DFT-LDA predicts that wurtzite Al0.75Sc0.25N with Mg on 8.33% of the cation sites and Ti on 8.33% of the cation sites (stress-free, one quasi-random Al28Sc12Ti4Mg4N48 cell) (remark: not checked against measurements) has a lattice constant a of 3.256 Å and a lattice constant c of 4.892 Å.
PBE0-D3(BJ) predicts that the gas-phase reaction Sn(Me-amd)2 → Sn(Me-amd) + Me-amd (Me-amd: N,N'-dimethylacetamidinato) (remark: not checked against measurements) has a bond dissociation enthalpy at 298 K of 287.1 kJ/mol and a reaction entropy at 298 K and 1 bar of 188 J/(mol K).
optB88-vdW//r²SCAN+rVV10 gives the reaction O-H* + MoO2Cl2 → O-MoO2Cl* + HCl on O-terminated TiN(111) with 1 ML O on the sites of the next N layer and H on 1/3 of the O atoms (0.93 nm² cell) (remark: r2SCAN+rVV10 missed its lab check on barriers; crowded by its periodic images; the adsorbed molecule is an ion; the path was followed in a higher electronic state) an activation barrier (from the adsorbed state) of 0.75 eV.
ωB97M-V//ωB97X-D3(BJ) predicts that gaseous BCl3(NH3) (name: amminetrichloroboron) (remark: the ion is at best metastable) has a B 2p share of the extra electron's orbital in the fragmented anion of 42 %, a Cl 3p share of the extra electron's orbital in the fragmented anion of 26 %, a B 2s share of the extra electron's orbital in the fragmented anion of 18 %, a share of the extra electron's orbital in the fragmented anion that lies outside the free atoms' occupied shells of 12 % and a root-mean-square radius of the extra electron's orbital in the fragmented anion of 1.9 Å.
PBE0-D3(BJ) predicts that the gas-phase reaction Ru(thd)2(CO)2 → Ru(thd)2(CO) + CO (thd: 2,2,6,6-tetramethyl-3,5-heptanedionato) (remark: this method missed its lab check) has a bond dissociation enthalpy at 298 K of 179.4 kJ/mol and a reaction entropy at 298 K and 1 bar of 155 J/(mol K).
r²SCAN+rVV10 gives TiCl4 adsorbed on hydroxylated monoclinic HfO2(-111), with 2.3 terminal OH, 2.3 bridging OH and 2.3 H2O per nm² (coverage 0.76 per nm², intact) (remark: partly dissociated, with a bond stretched by over 18%; a bond of the surface opens) a deformation energy of the surface of 3.74 eV, a deformation energy of the adsorbate of 2.76 eV, an interaction energy of the deformed adsorbate and surface of -8.77 eV, a nonlocal dispersion term of the adsorption energy of -0.48 eV, a zero-point energy change on adsorption of 0.03 eV and a highest harmonic wavenumber of the adsorbate of 922 cm-1.
PBEsol on rescaled r²SCAN geometries predicts that cleavage fracture on (011) planes in orthorhombic titanium disilicide (space group No. 70) (C54 structure, axes b < a < c, cut between atomic planes 2.08 Å apart, with Ti and Si outermost on both sides) (remark: not checked against measurements; may be of another magnetic state) has a relaxed work of separation (both faces together, in the 1×1 cell) of 4.22 J/m², a rigid work of separation (both faces together, unrelaxed) of 4.47 J/m² and a peak traction (in rigid separation, estimated at r2SCAN's peak opening) of 32.8 GPa.
a collision-limit estimate on ωB97M(2)//PBE0-D3(BJ) gives the gas-phase reaction MoCl3(NMe2)2 → MoCl2(NMe2)2 + Cl (remark: not checked against measurements; a ground state's spin is unsure) a log10 of an upper bound on the high-pressure rate constant in s⁻¹ (200 °C) of -14.2, a log10 of an upper bound on the high-pressure rate constant in s⁻¹ (300 °C) of -8.9 and a log10 of an upper bound on the high-pressure rate constant in s⁻¹ (400 °C) of -5.2.